First-principles data

Compound, System, Functional, Remark, Result
2×1-reconstructed Si(100) surface with each dimer atom capped by a single hydrogen atom, "reaction Si-H* + ZrI4 → Si-ZrI3* + HI (ligand exchange on a hydrogen-ended surface), 1.18 nm² cell", transition-state theory on rev-vdW-DF2//r2SCAN+rVV10, not checked against measurements, "log10 of the rate of crossing the barrier in s⁻¹ (from the gas at 1 Torr, per free site, 100 °C) -13.5; log10 of the rate of crossing the barrier in s⁻¹ (from the gas at 1 Torr, per free site, 200 °C) -10.7; log10 of the rate of crossing the barrier in s⁻¹ (from the gas at 1 Torr, per free site, 300 °C) -8.9; log10 of the rate of crossing the barrier in s⁻¹ (from the gas at 1 Torr, per free site, 400 °C) -7.5; log10 of the rate constant of crossing the barrier in s⁻¹ (from the adsorbed state, 100 °C) -6.9; log10 of the rate constant of crossing the barrier in s⁻¹ (from the adsorbed state, 200 °C) -2.8"
monoclinic ZrO2, "nitrogen–fluorine defect pair (N_O–F_i), charge -1, spin 1/2, on the O site with 3 Zr at a mean 2.09 Å, about C1 symmetry, nucleus: Zr with 7 O at 2.05 to 2.29 Å, 4.4 Å from the atom with the most spin", r2SCAN on HSE06 geometries, this charge is never the stable one; the isotropic part lacks core polarization; in a test radical the isotropic part was over 25% off the all-electron value, axial ⁹¹Zr hyperfine coupling b (A∥ = a + 2b) -1.32 MHz
GaN, "manganese–scandium defect pair (Mn_Ga–Sc_Ga), charge -1, spin 5/2, about Cs symmetry, nucleus: Ga with 4 N at 1.90 to 1.96 Å, 3.18 Å from the atom with the most spin, mean of 2 alike", PBEsol on HSE06 geometries, -, quadrupole coupling eQVzz/h of ⁶⁹Ga -11.9 MHz; net spin on the atom (in its Voronoi cell) 0.015 electrons
Mg diffusion in the Cu bulk, -, DFT (PBEsol), the same calculation in r2SCAN missed its lab check, activation energy including any defect formation 1.88 eV
amorphous InGaZnO_x (In/Ga/Zn molar ratio 1/3/6), "Zn atom (bonded to 4 O; to 5 O without the defect; 3.52 Å from the defect) at an O vacancy holding one H (charge +1; as H on metal; the missing O was bonded to 1 Ga and 3 Zn; nearest metals Zn at 1.6 Å, Ga at 2.3 Å, Zn at 2.5 Å, Ga at 3.0 Å and Zn at 3.2 Å)", r2SCAN meta-GGA, such values missed their lab check; a learned potential made the glass, quadrupole coupling C_Q of ⁶⁷Zn 15.4 MHz; field-gradient asymmetry η 0.86
the reaction CoCp(CO)2* → Co(CO)2* + (Cp)* on Co/Si-terminated CoSi(100) precovered with 5.1 I per nm², 1.56 nm² cell, rev-vdW-DF2, DFT didn't follow the whole path, Co-C distance in the transition state (breaking bond) 2.62 Å; magnitude of the transition state's imaginary frequency (rigid slab) 45 cm-1; net Bader charge on the adsorbate in the transition state -0.79 e; zero-point correction to the forward barrier -0.09 eV
InP, "nickel at an interstitial site, charge +1, 1 unpaired electron, no free-carrier scattering, 1e20 defects/cm³", PBEsol (partly with r2SCAN force constants) + T-matrix and Boltzmann transport, "the same calculation in r2SCAN missed its lab check on dopants that give free carriers; the defect's scattering is probably a little low; leaves out scattering by the defect's spin or reorientation; from a small supercell, whose images affect the defect strongly; sensitive to a small gap between the defect's levels", mean phonon-defect scattering rate from the force-constant change alone (0.5 THz) 0.033 ns⁻¹; mean phonon-defect scattering rate from the force-constant change alone (1 THz) 1.4 ns⁻¹; mean phonon-defect scattering rate from the force-constant change alone (1.5 THz) 48 ns⁻¹; mean phonon-defect scattering rate from the force-constant change alone (2 THz) 56 ns⁻¹; mean phonon-defect scattering rate from the force-constant change alone (3 THz) 25 ns⁻¹
reaction Al(CH3CH(CH2)CH3)2(dmap)* → Al(CH3CH(CH2)CH3)2* + dmap* on Al/Cu-terminated θ-CuAl2(101), dmap: 1-dimethylamino-2-propoxide, harmonic transition-state theory on rev-vdW-DF2, this method missed its lab check on barriers; the surface itself rearranges; DFT didn't follow the whole path, "log10 of the forward rate constant in s⁻¹ (200 °C) 2.2; log10 of the forward rate constant in s⁻¹ (300 °C) 4.2; log10 of the forward rate constant in s⁻¹ (400 °C) 5.5; log10 of the backward rate constant in s⁻¹ (300 °C, per site at unit coverages) 3.3; log10 of the reaction probability per collision from the gas (300 °C) -0.8"